Computed values

Q: What does r²SCAN give for Cu₇Si₂ (space group P-3m1, #164) (under an applied pressure of 6 GPa)?
A: The reflectance at 589 nm is 40.67 %, the refractive index at 589 nm is 1.867, the extinction coefficient at 589 nm is 2.090, the refractive index at 193 nm is 1.636 and the extinction coefficient at 193 nm is 1.920.

Task: estimate the PBEsol result for Pt₅NiZn₄ (space group P4/mmm, #123).
Answer: reflectance at 589 nm 62.00 %, refractive index at 589 nm 2.409, extinction coefficient at 589 nm 3.706, refractive index at 193 nm 1.701 and extinction coefficient at 193 nm 1.814

Task: estimate the SCAN result for Ti₂NbMn₃ (space group P4/mmm, #123).
Answer: reflectance at 589 nm 56.24 %, refractive index at 589 nm 5.156, extinction coefficient at 589 nm 3.039, refractive index at 193 nm 0.737 and extinction coefficient at 193 nm 2.709

Q: What does r2SCAN-L give for Hf₄B₃C (space group Pm-3m, #221)?
A: The reflectance at 589 nm is 51.23 %, the refractive index at 589 nm is 1.795, the extinction coefficient at 589 nm is 2.629, the refractive index at 193 nm is 2.071 and the extinction coefficient at 193 nm is 1.931.

Q: What does PBEsol give for AgZn₂GaO₄ (space group C2, #5) (remark: doubtful: it relaxed to a cell whose proportions differ from the given one's by over 8%)?
A: The reflectance at 589 nm is 14.35 %, the refractive index at 589 nm is 2.124, the extinction coefficient at 589 nm is 0.399, the refractive index at 193 nm is 2.082 and the extinction coefficient at 193 nm is 0.686.

Q: What does PBEsol give for Cu₆SnO₈ (space group Fm-3m, #225) (under an applied pressure of 6 GPa)?
A: The reflectance at 589 nm is 23.97 %, the refractive index at 589 nm is 2.658, the extinction coefficient at 589 nm is 0.777, the refractive index at 193 nm is 1.464 and the extinction coefficient at 193 nm is 1.214.

Task: estimate the PBEsol result for B19 TiPt (space group Pmma, #51) (uniaxial strain ε = +3% along [010]).
Answer: reflectance at 589 nm 49.60 %, refractive index at 589 nm 3.377, extinction coefficient at 589 nm 2.764, refractive index at 193 nm 1.444 and extinction coefficient at 193 nm 2.521

Task: estimate the rev-vdW-DF2 result for Si₂Te₃ (space group P-31m, #162).
Answer: reflectance at 589 nm 46.05 %, refractive index at 589 nm 4.487, extinction coefficient at 589 nm 1.778, refractive index at 193 nm 0.937 and extinction coefficient at 193 nm 2.253

Q: What does r²SCAN give for Nb2Cu (space group I4/mcm) (on the lattice of Nb2Pt)?
A: The reflectance at 589 nm is 55.95 %, the refractive index at 589 nm is 3.040, the extinction coefficient at 589 nm is 3.359, the refractive index at 193 nm is 1.118 and the extinction coefficient at 193 nm is 1.821.

Task: estimate the AM05 result for PdSn (space group Pnma).
Answer: reflectance at 589 nm 60.53 %, refractive index at 589 nm 3.149, extinction coefficient at 589 nm 3.834, refractive index at 193 nm 1.227 and extinction coefficient at 193 nm 1.961

Task: estimate the PBEsol result for Cd₃SbBr₃ (space group Pm-3m, #221) ((111) in-plane biaxial strain of -2.4%).
Answer: reflectance at 589 nm 29.24 %, refractive index at 589 nm 2.887, extinction coefficient at 589 nm 1.101, refractive index at 193 nm 1.428 and extinction coefficient at 193 nm 1.285

Task: estimate the r²SCAN result for Na₂MnSnS₄ (space group I-4, #82).
Answer: reflectance at 589 nm 17.59 %, refractive index at 589 nm 2.445, extinction coefficient at 589 nm 0.018, refractive index at 193 nm 2.129 and extinction coefficient at 193 nm 1.395

Q: What does PBEsol give for PdAuAg₂In₆ (space group P2, #3) (at the lattice parameters of PdAuAg₂Sn₆)?
A: The reflectance at 589 nm is 83.58 %, the refractive index at 589 nm is 1.261, the extinction coefficient at 589 nm is 5.061, the refractive index at 193 nm is 0.576 and the extinction coefficient at 193 nm is 1.664.

Q: What does HSE06+BSE give for Sr2Sc2O5 (space group P4/mmm)?
A: The reflectance at 589 nm is 12.20 % and the refractive index at 589 nm is 2.074.

Q: What does evGW0@PBEsol give for BiF3 (space group Cmcm) (remark: doubtful: the result may owe much to the strain of another method's geometry)?
A: The reflectance at 589 nm is 7.570 %, the refractive index at 589 nm is 1.759, the refractive index at 193 nm is 2.070 and the extinction coefficient at 193 nm is 0.000.
Experiment gives BiF3 (cubic, Fm-3m) a refractive index of 1.74 (at 589 nm).

Q: What does r2SCAN-L give for RuIrCo (space group Pmm2) (remark: doubtful)?
A: The reflectance at 589 nm is 75.94 %, the refractive index at 589 nm is 3.072, the extinction coefficient at 589 nm is 5.873, the refractive index at 193 nm is 0.863 and the extinction coefficient at 193 nm is 2.060.